Within r²SCAN, a Zn atom (neighbours O at 1.92, 1.94, 1.95 and 2.25 Å; H at 1.78 Å; nearest metal Zn at 2.92 Å; 1.78 Å from the defect) at interstitial H (charge 0; as H on metal; nearest metals Zn at 1.8 Å, Zn at 1.8 Å, In at 2.7 Å, Ga at 2.9 Å and In at 3.1 Å) in amorphous InGaZnO4 of low density (4.75 g/cm³) (remark: a learned potential made the glass; the structure isn't a minimum in HSE06; this form is never the stable one in HSE06) is found to have a net s spin on the atom (in its PAW sphere) of -0.013 electrons, a net p spin on the atom (in its PAW sphere) of -0.004 electrons and a net d spin on the atom (in its PAW sphere) of 0.087 electrons.